{"compound": "Rb2PtH6 (110) surface", "space_group": "Fm-3m", "system": "film thickness 8.9 Å", "method": "rVV10", "VBM depth below vacuum [eV]": 5.65}
{"compound": "KNa2BiBr6", "space_group": "R3", "system": "zinc incorporated on the sodium sublattice (site 2 of 2), 1/6 substitution", "method": "N12", "substitution energy [eV]": 3.23}
{"compound": "Mg3Zn3S4Se2", "space_group": "P3m1", "method": "DFT-LDA", "calculated largest gap near E_F [eV]": 1.755, "calculated energy gap between occupied and unoccupied states [eV]": 1.755}
{"compound": "AuAl (001) surface", "space_group": "P4/nmm", "system": "film thickness 10.5 Å", "method": "r2SCAN meta-GGA", "remark": "doubtful", "electronic DOS in a window of about ±0.2 eV centered on the Fermi energy [states/eV per atom]": 0.268}
{"compound": "Mg2NiBr6", "space_group": "C2/m", "system": "2D sheet, 1L", "method": "r2SCAN+rVV10", "effective mass of electrons [mₑ]": 2.49}
{"compound": "Tl2SeI4 (101) surface", "space_group": "I4/mmm", "system": "film thickness 5.9 Å", "method": "DFT (PBEsol)", "surface energy γ [J/m²]": 0.06}
{"compound": "Y4AsP2", "space_group": "P21/m", "method": "r2SCAN+SOC", "electronic DOS in a window of about ±0.4 eV centered on the Fermi energy [states/eV per atom]": 0.541}
{"compound": "SrPtNiGa2", "space_group": "P4/nmm", "system": "neutral nickel-on-gallium antisite (4-fold site), 30-site supercell", "method": "MS1", "electronic DOS in a window of about ±0.4 eV centered on the Fermi energy [states/eV per atom]": 0.540}
{"compound": "BeCu2I4", "space_group": "I-42m", "method": "DFT-LDA", "hole eff. mass (directional harmonic avg.) [mₑ]": 0.713}
{"compound": "MgFe2", "space_group": "Fd-3m", "system": "neutral magnesium vacancy, 24-site supercell", "method": "HSE06 hybrid DFT", "electronic DOS in a window of about ±0.4 eV centered on the Fermi energy [states/eV per atom]": 0.492, "spin polarization ratio near the Fermi energy [%]": -42.27, "total spin magnetic moment of the cell [μB]": 44.37, "maximum atom-resolved spin moment [μB]": 3.020}
{"compound": "ScHfCo4", "space_group": "F-43m", "method": "OFR2", "electronic DOS in a window of about ±0.4 eV centered on the Fermi energy [states/eV per atom]": 1.288}
{"compound": "chalcopyrite AgAlSe2", "system": "cobalt incorporated on the aluminum sublattice, x_Co = 25%", "method": "WC", "remark": "doubtful: the moment doesn't fit the electron count, so bands are partly filled on this k-mesh", "total spin magnetic moment of the cell [μB]": 2.693, "maximum atom-resolved spin moment [μB]": 1.968}
{"compound": "BaLa2Se3", "space_group": "P-3m1", "system": "neutral selenium vacancy (next to 3 Ba and 3 La), 24-site supercell", "method": "HSEsol", "electronic DOS in a window of about ±0.4 eV centered on the Fermi energy [states/eV per atom]": 0.387}
{"compound": "Te3As4", "space_group": "C2/m", "method": "DFT-LDA", "electronic DOS in a window of about ±0.4 eV centered on the Fermi energy [states/eV per atom]": 0.211}
{"compound": "AgCu3", "space_group": "P4/mmm", "system": "zinc incorporated on the silver sublattice, x_Zn = 25%", "method": "r2SCAN meta-GGA", "electronic DOS in a window of about ±0.4 eV centered on the Fermi energy [states/eV per atom]": 0.280}
{"compound": "Ti2MoCu", "space_group": "Fm-3m", "method": "EAM (force field)", "incompressibility [GPa]": 125}
{"compound": "Ga2GeO5", "space_group": "Pnnm", "system": "boron incorporated on the gallium sublattice (5-fold site), 1/8 substitution", "method": "HSE06 hybrid DFT", "calculated largest gap near E_F [eV]": 4.365, "calculated energy gap between occupied and unoccupied states [eV]": 4.365}
{"compound": "NiTeS", "space_group": "P3m1", "system": "sheet, 2 layers", "method": "r2SCAN+D3(BJ)", "electronic DOS in a window of about ±0.2 eV centered on the Fermi energy [states/eV per atom]": 0.425}
{"compound": "ordered Al0.5Ga0.5SbO4", "space_group": "Cm", "method": "HSE06 hybrid DFT", "atomic volume [Å³/atom]": 12.1}
{"compound": "ordered CdSe0.125Te0.875", "space_group": "Pmm2", "method": "M08-SO", "median photon energy of the optical transitions [eV]": 6.297}
{"compound": "Ti3Ru", "space_group": "P4/mmm", "system": "magnesium incorporated on the titanium sublattice (14-fold site), 1/24 substitution", "method": "r2SCAN meta-GGA", "electronic DOS in a window of about ±0.4 eV centered on the Fermi energy [states/eV per atom]": 1.040}
{"compound": "Zr6N2O", "space_group": "Pnnm", "system": "neutral oxygen vacancy, relative to the pure elements, supercell of 36 atoms", "method": "SevenNet-0 (machine-learned potential)", "E_form [eV]": 4.53}
{"compound": "Eu2RuH6", "space_group": "Fm-3m", "method": "HSE06 hybrid DFT", "magnetic moment [μB/atom]": 1.56}
{"compound": "Ba2AgB2S6", "space_group": "C2/m", "method": "HSE06 hybrid DFT", "calculated band-gap energy [eV]": 0.00}
{"compound": "BIn3Sb2As2", "space_group": "Cmm2", "method": "DFT (PBEsol)", "atomic volume [Å³/atom]": 26.7}
{"compound": "Mn6Co5Ni (001) surface", "space_group": "Immm", "system": "film thickness 6.0 Å", "method": "HISS", "remark": "doubtful", "spin polarization ratio near the Fermi energy [%]": -7.34}
{"compound": "CoAgCu2 (11-20) surface", "space_group": "R3m", "system": "film thickness 6.5 Å", "method": "r2SCAN meta-GGA", "calculated band-gap energy [eV]": 0.00}
{"compound": "B2 AlY (110) surface", "system": "film thickness 15.1 Å", "method": "DFT-LDA", "remark": "doubtful: it includes the strain energy of another functional's geometry", "surface energy γ [J/m²]": 1.32}
{"compound": "PdNiAu6 (100) surface", "space_group": "I4/mmm", "system": "film thickness 4.0 Å", "method": "DFT (PBEsol)", "average nearest-neighbour interatomic distance [Å]": 2.686, "extent of the slab's atomic coordinates along the surface normal [Å]": 2.298, "minimum atomic pair distance r_min [Å]": 2.591}
{"compound": "Mg2IrZn2 (001) surface", "space_group": "C2/c", "system": "film thickness 6.6 Å", "method": "HSE06 hybrid DFT", "work function [eV]": 3.48}
{"compound": "CaYPt2", "space_group": "P4/mmm", "method": "DFT (PBEsol)", "lowest optical phonon frequency at Γ (imaginary shown as negative) [cm⁻¹]": 74.01}
{"compound": "Sc2InAl3N6", "space_group": "P-3m1", "system": "neutral nitrogen self-interstitial, 48-site supercell", "method": "DFT-LDA", "total spin magnetic moment of the cell [μB]": 1, "maximum atom-resolved spin moment [μB]": 0.201}